With DFT-PBEsol, we obtain for CdZn7S6Se2 (P3m1) a volume of 20.6 Å³ per atom.